* wurtzite AlN [P63mc], Zn on Al's site next to interstitial H, charge +1, spin 1/2, about Cs symmetry, nucleus: Al with 4 N at 1.87 to 1.90 Å, 1.9 Å from the atom with the most spin, mean of 2 alike: PBEsol on HSE06 geometries (remark: the isotropic part lacks core polarization) isotropic hyperfine parameter a for ²⁷Al -13.3 MHz, ²⁷Al anisotropic hyperfine constant b (A∥ = a + 2b) 0.44 MHz